crystal	system	theory	remark	result
Hf-for-In substitution with H introduced near the bixbyite In2O3(001)/amorphous Al2O3 heterointerface	3.7 Å into the bixbyite In2O3 from interface 1	hybrid DFT (HSE06)	one site in one model; not checked against measurements	reaction energy of defect passivation against H2 molecules, with EF half the band gap below the conduction band edge of bixbyite-structured In2O3 (negative for an exothermic reaction) -0.99 eV
SiCl4 on wurtzite ZnO(0001) fluorinated with 5.6 nm⁻² bridging F	coverage 0.92 per nm², intact	HSE06-D3//r2SCAN+rVV10	not checked against measurements; the slab has an unscreened polarization field; at best metastable, as a reacted form is lower in r2SCAN+rVV10; a bond of the surface opens	ΔE_ads (negative means binding) -1.50 eV